* cubic Ni1 V3 (space group Pm-3n), substitutional Ti on the vanadium site, substituted fraction x = 1/24: HISS density of states within about 0.4 eV of the Fermi energy 0.718 states/eV per atom
* orthorhombic In2 Sc1 Zn1 (space group Cmcm): HISS density of states within about 0.4 eV of the Fermi energy 0.313 states/eV per atom
* Ag6Cu5Al (space group Amm2), neutral B interstitial, 36-atom cell: r2SCAN+D4 density of states within about 0.4 eV of the Fermi energy 0.288 states/eV per atom
* triclinic Mg2 Sn4 Sr1 (space group P-1), neutral missing Mg atom, 28-atom simulation cell: BLYP density of states within about 0.4 eV of the Fermi energy 0.366 states/eV per atom
* LaAg8Te6 (space group R-3), In substituting for Ag (7-fold site), 1 in 16: PBEsol density of states within about 0.4 eV of the Fermi energy 0.193 states/eV per atom
* rhombohedral Au3 Ni3 Te8 (space group R-3m), substitutional In on the Au site (6-fold site), substituted fraction x = 1/6: r2SCAN+SOC density of states within about 0.4 eV of the Fermi energy 0.573 states/eV per atom
* NiAu2 (space group I4/mmm), Pt substituting for Au, 1 in 18: r2SCAN+rVV10 density of states within about 0.4 eV of the Fermi energy 0.820 states/eV per atom, maximum spin magnetic moment on a single atom 0.792 μ_B
* cubic Cu5 Mg1 (space group F-43m): GAM density of states within about 0.4 eV of the Fermi energy 0.334 states/eV per atom
* kotulskite (PdTe) (space group P63/mmc), substitutional Br on the Te site, substituted fraction x = 1/24: PBEsol (remark: doubtful) density of states within about 0.4 eV of the Fermi energy 0.447 states/eV per atom
* Ni3In (space group P63/mmc): MVS density of states within about 0.4 eV of the Fermi energy 0.957 states/eV per atom, spin polarisation of the electronic states near the Fermi level -57.61 %, maximum spin magnetic moment on a single atom 0.348 μ_B
* tetragonal Ag1 Au2 Sn1 (space group P4/mmm), neutral missing Au atom, 32-atom simulation cell: r2SCAN+rVV10 density of states within about 0.4 eV of the Fermi energy 0.305 states/eV per atom
* tetragonal Al4 Ni1 Rh5 (space group P4/mmm), neutral missing Rh atom (site 1 of 3), 40-atom simulation cell: PBEsol density of states within about 0.4 eV of the Fermi energy 0.630 states/eV per atom, spin polarisation of the electronic states near the Fermi level -34.47 %, M_tot per cell 5.614 μ_B, maximum spin magnetic moment on a single atom 0.829 μ_B
* orthorhombic Ag2 Cu3 Hg2 Pt1 (space group Pmmm): r2SCAN-L density of states within about 0.4 eV of the Fermi energy 0.303 states/eV per atom
* tetragonal As1 Mn1 Ni14 (space group P4/mmm), neutral O interstitial, 32-atom simulation cell: BEEF-vdW density of states within about 0.4 eV of the Fermi energy 1.348 states/eV per atom, spin polarisation of the electronic states near the Fermi level -41.06 %, M_tot per cell 19.76 μ_B, maximum spin magnetic moment on a single atom 3.348 μ_B
* tetragonal Co2 Si2 Zr1 (space group I4/mmm), substitutional Hf on the Co site, substituted fraction x = 1/10: r²SCAN density of states within about 0.4 eV of the Fermi energy 0.506 states/eV per atom
* rhombohedral Fe3 Mo1 Zr2 (space group R-3m), substitutional Y on the Zr site, substituted fraction x = 1/12: N12 density of states within about 0.4 eV of the Fermi energy 1.108 states/eV per atom, spin polarisation of the electronic states near the Fermi level -0.28 %, M_tot per cell 0.113 μ_B, maximum spin magnetic moment on a single atom 1.599 μ_B